Calculated properties

* PdPtTi2 (Cmmm): r2SCAN meta-GGA sizes of spin moments (with spin-orbit coupling, Ti) 0.64 μB
* FeIrNiZn (I-4m2): r2SCAN meta-GGA sizes of spin moments (with spin-orbit coupling, Fe) 3.24 μB, sizes of spin moments (with spin-orbit coupling, Ni) 0.69 μB, sizes of spin moments (with spin-orbit coupling, Ir) 0.52 μB, net spin moment (with spin-orbit coupling) 4.28 μB per formula unit
* Rb2SrNpTe4 (P2/m): r2SCAN+rVV10 sizes of spin moments (with spin-orbit coupling, Np) 3.12 μB
* KUSe2Cl (P21/m): r2SCAN+rVV10 sizes of spin moments (with spin-orbit coupling, U) 1.78 μB, net spin moment (with spin-orbit coupling) 1.89 μB per formula unit
* K3Pu3S8Sn (R-3m): r2SCAN+rVV10 sizes of spin moments (with spin-orbit coupling, Pu) 4.44 μB, net spin moment (with spin-orbit coupling) 14.09 μB per formula unit
* Am2S5Sn (Pbam): r2SCAN meta-GGA sizes of spin moments (with spin-orbit coupling, Am) 5.75 μB, net spin moment (with spin-orbit coupling) 11.69 μB per formula unit
* Au6NiPd12 (R-3): r2SCAN meta-GGA sizes of spin moments (with spin-orbit coupling, Ni) 1.34 μB, sizes of spin moments (with spin-orbit coupling, Pd) 0.17 μB, net spin moment (with spin-orbit coupling) 3.24 μB per formula unit
* Co4Ge3La2Sb (P4mm): r2SCAN meta-GGA sizes of spin moments (with spin-orbit coupling, Co) 1.19 μB
* AmNbO4 (P2/c): r2SCAN meta-GGA sizes of spin moments (with spin-orbit coupling, Am) 5.27 μB
* CuO6PtSr3 (C2/c): r2SCAN meta-GGA sizes of spin moments (with spin-orbit coupling, Cu) 0.62 μB
* IrMnO6Sc (P-31c): r2SCAN+U sizes of spin moments (with spin-orbit coupling, Mn) 2.94 μB, sizes of spin moments (with spin-orbit coupling, Ir) 0.70 μB, sizes of spin moments (with spin-orbit coupling, O) 0.17 μB, net spin moment (with spin-orbit coupling) 1.30 μB per formula unit
* CoTi4Te4 (Ibam): r2SCAN+rVV10 sizes of spin moments (with spin-orbit coupling, Co) 0.19 μB, sizes of spin moments (with spin-orbit coupling, Ti) 0.19 μB, net spin moment (with spin-orbit coupling) 0.84 μB per formula unit
* Ba8BiIn2 (C2/m): r2SCAN meta-GGA sizes of spin moments (with spin-orbit coupling, Ba) 0.11 μB, net spin moment (with spin-orbit coupling) 2.92 μB per formula unit
* CdNa2PaSe4 (P2/m): r2SCAN+rVV10 sizes of spin moments (with spin-orbit coupling, Pa) 0.89 μB
* Na3PtPu3S8 (R-3m): r2SCAN meta-GGA sizes of spin moments (with spin-orbit coupling, Pu) 4.51 μB, net spin moment (with spin-orbit coupling) 14.54 μB per formula unit
* AcMnO4 (I41/amd): r2SCAN+U sizes of spin moments (with spin-orbit coupling, Mn) 1.54 μB
* Cl6KNaPa (P-31c): r2SCAN+rVV10 sizes of spin moments (with spin-orbit coupling, Pa) 0.86 μB, net spin moment (with spin-orbit coupling) 0.93 μB per formula unit
* Rb3Pa3US8 (R-3m): r2SCAN+rVV10 sizes of spin moments (with spin-orbit coupling, Pa) 1.03 μB, sizes of spin moments (with spin-orbit coupling, U) 2.32 μB, net spin moment (with spin-orbit coupling) 7.67 μB per formula unit
* Ga2Pd5Yb (I4/mmm): r2SCAN meta-GGA sizes of spin moments (with spin-orbit coupling, Yb) 0.39 μB
* AmTiSiO5 (Cc): r2SCAN+U sizes of spin moments (with spin-orbit coupling, Am) 5.43 μB, sizes of spin moments (with spin-orbit coupling, Ti) 0.51 μB
* UMn4Al8 (I4/mmm): r2SCAN meta-GGA sizes of spin moments (with spin-orbit coupling, U) 2.29 μB, sizes of spin moments (with spin-orbit coupling, Mn) 2.85 μB, net spin moment (with spin-orbit coupling) 8.18 μB per formula unit
* Sr6IrIn2 (P21/c): r2SCAN meta-GGA sizes of spin moments (with spin-orbit coupling, In) 0.28 μB, net spin moment (with spin-orbit coupling) 0.97 μB per formula unit
* Co12P7Yb2 (P-6): r2SCAN meta-GGA sizes of spin moments (with spin-orbit coupling, Yb) 0.21 μB, net spin moment (with spin-orbit coupling) 7.80 μB per formula unit
* F11Np2Sr (Ibam): r2SCAN meta-GGA sizes of spin moments (with spin-orbit coupling, Np) 2.02 μB, net spin moment (with spin-orbit coupling) 4.73 μB per formula unit